Computed values

Compound	Space group	Method	Calculated minimum direct band gap [eV]	Calculated band gap including spin-orbit coupling [eV]
orthorhombic La3InS6	P21212, no. 18	HSE06	1.83	1.80